First-principles data

We ran ωB97M-V//r2SCAN+rVV10 on the ligand transfer F* + Hhfac → hfac* + HF, which hands hfac to a top Al atom (originally bonded to 3 O and 3 F) on surface-fluorinated α-Al₂O₃(0001), 15.3 F nm⁻² (1.37 nm² cell) (remark: not checked against measurements; the ligand ends on another atom) and found that its E_rxn, isolated reactants to isolated products is 1.57 eV.
We ran r2SCAN+rVV10 on the etch step (*Si)2(*SiH)SiF + HF(g) → (*Si)2SiF2 + *SiH2 (HF breaking the Si-Si dimer bond; doped with P; P in place of a subsurface Si, two bonds from the site) on H-terminated Si(100)-(2×1) (one H per dimer atom) (1.18 nm² cell) (remark: not checked against measurements; a state is metallic, and so sensitive to the k-mesh; for very heavy doping, and the dopant's effect is uncertain by about 0.1 eV) and found that its ΔE (separated reactants → product) is -1.41 eV.
When the reaction O-Hf(C5H5)(NMe2)2* + H → O-Hf(C5H5)(NMe2)* + HNMe2 (ligand's removal by a hydrogen atom; following O-H* + HfCp(NMe2)3 → O-Hf(C5H5)(NMe2)2* + HNMe2; the grafted Hf is bonded to one O of the surface) on α-cristobalite SiO2(101) with 4.9 single silanols per nm² (1.63 nm² cell) is calculated with ωB97M-V//r2SCAN+rVV10 (remark: not checked against measurements), the energy of the separated products relative to the separated reactants, at the best site found is -0.27 eV.
We ran r2SCAN+rVV10//rev-vdW-DF2 on CH₃C(CH₃)O* → CH₃CCH₃* + O* on C49 TiSi₂(021) (Si-terminated, a < c < b setting) (remark: not checked against measurements; the surface itself rearranges) and found that its ΔEr (each adsorbed species calculated separately) is -0.58 eV.
When the surface reaction CHCHCO(ads) + O(ads) → CCHCO(ads) + OH(ads) on Rh(111) is calculated with rev-vdW-DF2 (remark: not checked against measurements), the ΔEr (each adsorbed species calculated separately) is 0.24 eV.
We ran RPBE//r2SCAN+rVV10 on the reaction C2H5* → H* + C2H4(g) (β-hydride elimination; the group's β H atom goes to a surface P atom that is bonded to its site) at two bonded surface atoms (In-C2H5 and bare P) on otherwise bare InP(110) (1.47 nm² cell) (remark: not checked against measurements; the reference surface relaxed to a lower form) and found that its E_rxn to fully separated products is 0.24 eV, its ΔE(ads. products), pre-desorption reaction energy is 0.51 eV and its desorption energy of the volatile product is -0.27 eV.
We ran r2SCAN+rVV10 on the reaction Si-H + H2O → Si-OH + H2 of one molecule with one Si-H bond in hydrogenated amorphous silicon carbonitride (SiCN:H) with 21% H (modelled as Si46N32C26H28) (mean over 3 typical bonds) (remark: this method missed its lab check on reaction energies; the glass is a bond-switching model; this glass's gap and easiest reactions may be those of defects; many such bonds gave no path) and found that its ΔEr (free gas + empty glass → reacted glass + free gaseous byproduct, < 0 if favorable) is -0.89 eV.
When the reaction CC(O)O* → CO2* + C* on Mo(110) is calculated with optB88-vdW//rev-vdW-DF2 (remark: not checked against measurements), the ΔEr (each adsorbed species calculated separately) is -0.47 eV.
When the reaction Co(CH₃NC(CH₃)NCH₂)* → Co* + CH₃NC(CH₃)NCH₂* on Al/Co-terminated CoAl(110) is calculated with rev-vdW-DF2 (remark: this method puts whole depositions too far uphill; the program warned about an electronic state), the ΔEr (each adsorbed species calculated separately) is 0.04 eV.
When the reaction CH2NCH2* → CH2NCH* + H* on Si-terminated tetragonal MoSi2(112) is calculated with RPBE//rev-vdW-DF2 (remark: not checked against measurements), the ΔEr (each adsorbed species calculated separately) is 0.31 eV.
When the reaction Ir(Me-amd)* → Ir* + Me-amd* on Ir(111) (Me-amd: N,N'-dimethylacetamidinate) is calculated with RPBE//rev-vdW-DF2 (remark: this method puts whole depositions too far uphill), the ΔEr (each adsorbed species calculated separately) is 0.82 eV.
We ran RPBE//rev-vdW-DF2 on dissociation of adsorbed CH₃CHO into CH₃CO* and H* on Si-terminated CoSi₂(111) (remark: not checked against measurements) and found that its ΔEr (each adsorbed species calculated separately) is -0.28 eV.
When dissociation of adsorbed CNH₂ into CNH* and H* on Si-terminated TaSi₂(101̄2) is calculated with RPBE//rev-vdW-DF2 (remark: not checked against measurements; the surface itself rearranges), the ΔEr (each adsorbed species calculated separately) is -0.15 eV.
We ran rev-vdW-DF2 on cyclo[CCH(O)CH₂CH₂CHCH](ads) + O(ads) → cyclo[CCH(O)CH₂CHCHCH](ads) + OH(ads) on Ru(101̄1) (remark: not checked against measurements) and found that its ΔEr (each adsorbed species calculated separately) is 0.13 eV.
We ran r2SCAN+rVV10 on the reaction N-H* + Ru(tmm)(CO)3 → N-Ru(CO)3(tmm·H)* (Ru(tmm)(CO)3 = tricarbonyl(trimethylenemethane)ruthenium) at a full inhibitor layer of dichlorodimethylsilane (bound by SiMe2Cl2 + H* → SiC2H6Cl* + HCl; 2.6 per nm²) on amorphous Si₃N₄ with 4.3 NH₂ and 4.3 NH per 100 Å² of surface (1.16 nm² cell) (remark: not checked against measurements; its edge-sharing tetrahedra may be unusually reactive; one patch of a glass that a learned potential made; the slab has a lower form) and found that its reaction energy to the adsorbed products, relative to the separated reactants is 2.05 eV.
We ran rev-vdW-DF2 on dissociation of adsorbed CH₂ into adsorbed CH and an adsorbed H atom on Si-terminated IrSi(011) (axes b < a < c) (remark: not checked against measurements) and found that its ΔEr (each adsorbed species calculated separately) is 0.76 eV.